Simulation summary

AuBaSb (P63/mmc)
functional: r²SCAN + SOC
remark: The undoped crystal's own electrons and holes change the coefficient by 10 μV/K or more up to 10²⁰ per cm³ at 300 K, up to 10²⁰ at 600 K and up to 10²⁰ at 900 K, and the second set's often at heavier doping and lower temperature too. Those values, of which some even have their sign reversed, hang on the overlap, and on giving electrons and holes the same relaxation time. r2SCAN can close a real gap
undoped Seebeck coefficient (c, 600 K): 20 μV/K
undoped Seebeck coefficient (c, 900 K): -25 μV/K

Pd8NiMn2 (C2/m)
functional: r²SCAN + SOC
magnetic anisotropy constant: 0.091 MJ/m³
magnetic anisotropy energy: 0.031 meV per magnetic atom

RhFe3 (Immm)
functional: r²SCAN + SOC
orbital moments (spins along a, Rh): 0.065 μB
orbital moments (spins along c, Rh): 0.059 μB

PaInTl2Cl8 (P2/m)
functional: r²SCAN+rVV10 shifted to the HSE06 gap
onset of direct absorption at 10 per μm: 4.38 eV

a-Ta2O5, Ni dopant on a Ta site, avg. over sites
functional: HSE
remark: this method missed its lab check; a learned potential made the glass; only 3 of 6 sites gave a value
vertical level above valence band (charge -4 to -3): 3.33 eV
vertical level below conduction band (charge -4 to -3): 1.61 eV

P4/nmm PbClF(001) on Pnma SrZrO3(010)
functional: r²SCAN+rVV10 with HSE06 band edges
remark: this method missed its lab check
conduction offset (film less substrate): -2.34 eV

rhombohedral GeSb2Te4 (0001)/orthorhombic Y3TaO7 (110) stack
functional: r²SCAN+rVV10 with HSE06 band edges
remark: this method missed its lab check
conduction offset (film less substrate): -1.96 eV

a-SiN1.333, C at an interstitial site
functional: HSE
remark: this method failed its lab check in oxides; a learned potential made the glass
standard deviation over sites of the transition level above valence band (+1/-2): 0.30 eV